First-principles data

HISS run on TiSi5C6 [P3m1] finished: volume = 10.6 A^3/atom
PET-OMat-S+D3(BJ) (machine-learned potential) run on In3AlP4 [Amm2] finished: volume = 24.1 A^3/atom
GGA-PBEsol run on lithium gallium selenide [P3m1] (remark: without LO-TO splitting) finished: highest Γ-point phonon frequency = 430 1/cm
HSEsol run on ZnRuAs [P4/nmm] finished: computed E_gap = 0.00 eV
BLYP+SOC run on WTiSi3C5 [P3m1] finished: density of states N(E) averaged over approximately E_F ± 0.2 eV = 0.326 states/eV per atom
GGA-PBEsol run on LiKAl2S4 [I-4] finished: Hill shear modulus = 14.67 GPa, Young's modulus E in the Hill approximation = 38.33 GPa, elastic stiffness coefficient c11 = 76.58 GPa, elastic stiffness coefficient c12 = 25.85 GPa, elastic stiffness coefficient c13 = 26.48 GPa
rMS-RPBEl run on Cu5Al3 [Cmmm] (remark: doubtful: it includes the strain energy of another functional's geometry) finished: ΔE_f = -0.24 eV/atom
r2SCAN-L run on Hf2AlN [P63/mmc], on the lattice of Ti2AlN finished: computed E_gap = 0.00 eV